Computed values

Calculations on Ta,N-codoped polar orthorhombic ZrO2 (Pca2₁) with Ta on 6.25% of cation sites and N on 3.12% of anion sites (zero external stress, random alloy modelled by one Zr30Ta2O62N2 SQS) with r2SCAN+rVV10 yield a theoretical density of 6.330 g/cm^3 and an effective polar phonon frequency of 306 cm^-1.
With DD-RSH-CAM, we obtain for Zr on Be's site in wurtzite BeO (P63mc) (remark: a further charge may be stable) a maximum stable charge state of 2 e and a minimum stable charge state of -4 e.
Calculations on volume self-diffusion in iridium with DFT-r2SCAN (remark: this method missed its lab check) yield a migration barrier of the Ir vacancy of 2.66 eV and a migration barrier of the Ir self-interstitial of 0.09 eV.
With ωB97M-V/SMD//B3LYP-D4, we obtain for the third TS of OH⁻-induced Si–N bond scission in aqueous Si(NH2)F2-NHSiH3 (a molecular model of silicon nitride) (3 further explicit waters, etchant at 1 mol/L, associative path; at this point: Si-N breaks and H transfer) a Wiberg bond index of the Si–N bond to the leaving group of 0.31, a central Si atomic charge (IAO) of 1.86 e and a q_IAO(leaving N) of -0.96 e.
Calculations on the bcc W(110) / 1 atomic plane of hcp Ti(0001) / bcc W(110) junction (stacking listed from the bottom, 15:14:15 coincidence supercell, up to 1.3% strain, close-packed rows aligned) with PBEsol + Landauer transport (remark: the same calculation in r2SCAN missed its lab check on sharp joins of pure metals; an idealized interface; a layer is distorted or partly rebuilt; its magnetic state is unsure) yield a spin-up RA product of 2.09 fΩ m² and a specific resistance of the spin-down channel of 2.09 fΩ m².
Calculations on the point defect Ru(i) in disilicon dinitride oxide (Cmc21) (Δμi = 0 for all elements, relative to the elemental phases) with rev-vdW-DF2 with HSE06 band edges (remark: a lower state may be missing; not checked against measurements) yield a formation energy with the Fermi level at midgap of 5.29 eV and a most stable charge state with the Fermi level at midgap of 0.00 e.
Calculations on the TaN(10-11) surface reaction CH2CCH* → CHCCH* + H* (ε phase, N-terminated slab) with r2SCAN+rVV10//rev-vdW-DF2 (remark: the same calculation in rev-vdW-DF2 missed its lab check) yield an activation energy from the adsorbed reactant of 1.79 eV.
Calculations on an isolated neutral Ni–Cs atom pair (lowest state found, E(AB) − E(A) − E(B)) with scalar-relativistic ωB97M-V (remark: not checked against measurements) yield a pair potential V(r) at r = 2.2 Å of 0.030 eV.
Calculations on the etch step (*N)2(*NH)Si(OH) + HF(g) + NH3(g) → (*N)2SiF(OH)···*NH2 + NH3(g) (HF adding across the Si-N back bond (to *NH), with NH3 as the proton's relay) on β-Si3N4(0001) (OH: 6.0 nm⁻², NH: 6.0 nm⁻²) (lateral cell size: 1.50 nm²) with HSE06-D3(BJ)//r2SCAN+rVV10 (remark: one edge is a state of the slab's back; the surface is metastable, as it has a lower form) yield a calculated pre-reaction bandgap of the thin slab with surface states of 5.02 eV, a slab HOMO energy vs. vacuum before the reaction step of -7.26 eV, a vacuum-referenced lowest unoccupied eigenvalue of the slab prior to the step of -2.24 eV, a calculated electronic band gap of the thin slab model at the end of the step, including surface states, with any evolved gas removed of 5.00 eV, a slab HOMO energy vs. vacuum after reaction, with any gas-phase product removed of -6.83 eV and a lowest unoccupied energy level of the slab relative to vacuum after the reaction step and removal of any gaseous product of -1.82 eV.
With DFT-r2SCAN, we obtain for a regular O atom near the interface of amorphous Al2O3 on amorphous In3GaZn2O8 (6.8 Å into the amorphous In3GaZn2O8 from interface 1, total charge +1, reaction: O-H → H on another O, sought towards the channel's middle) (remark: one path at one site in one model; the products have a lower arrangement; not checked against measurements) a backward barrier of 0.14 eV.
With HISS, we obtain for oxygen vacancy near the Si4O5N2/Si(001) interface (2.8 Å into a-Si4O5N2 from interface 1, 2 Si neighbors, EF = E_VBM(Si), O2 molecule reference) (remark: one site in one model; not checked against measurements) a formation energy of the defect with charge q = +2 of 6.95 eV and a formation energy of the defect with charge q = +1 of 6.75 eV.
Calculations on a Cl atom (bonded to As; one of 2 alike) of intact adsorbed AsCl3 on adsorbate-free Cu (111) facet (surface coverage 1.14 nm⁻²) with r2SCAN+rVV10 (remark: at best metastable, as a reacted form is lower) yield a r(Cl-As) of 2.21 angstrom and a z coordinate relative to the highest non-hydrogen atom of the slab without adsorbate of 3.6 angstrom.
Calculations on gaseous Mo(NtBu)(NMe2)2 (name: (tert-butylimido)bis(dimethylamido)molybdenum) with r2SCAN-D4//ωB97X-D3(BJ) (remark: a ground state's spin is unsure) yield a singlet–triplet electronic energy gap (ET − ES) of 0.02 eV.
With LAK + Landauer transport, we obtain for interstitial S at the asymmetric 52.2° grain boundary (3 -4 0)/(2 -11 10) (Σ75) in bcc Mo (site ranked 3 of 93 from the most stable by a learned potential, 0.67 solute atoms per nm²) (remark: the same calculation in r2SCAN missed its lab check on pure metals' clean boundaries) a segregation-induced change in GB specific resistance of 0.041 fΩ m², an area-specific resistance of 1.04 fΩ m², a R̄ (incident from (3 -4 0) grain) of 54.5 %, a R̄ (incident from (2 -11 10) grain) of 53.8 % and a Landauer conductance divided by cross-sectional area of 0.5208 ×10¹⁵ S/m².
With rev-vdW-DF2 with spin-orbit coupling, we obtain for a 4-layer MoS2 van der Waals homostructure in AbA-CaC-AcA-CaC registry (site order: bottom to top, uppercase = anion) (remark: not checked against measurements) a layer-resolved CBM weight (layer 1, numbered bottom to top) of 10 %, a layer-resolved CBM weight (layer 2, numbered bottom to top) of 37 %, a layer-resolved CBM weight (layer 3, numbered bottom to top) of 35 % and a layer-resolved CBM weight (layer 4, numbered bottom to top) of 18 %.
Calculations on the reaction Ga(HCOO)* + F* + HCOOH(g) → Ga(HCOO)2* + HF(g) at a top Ga atom (originally bonded to 5 F) on GaF3(01-12) (5-fold-coordinated site) (in-plane supercell area: 2.01 nm2) with RPBE//r2SCAN+rVV10 (remark: not checked against measurements; a state may be metastable) yield a ΔE_rxn for the ligand-uptake step of 0.48 eV.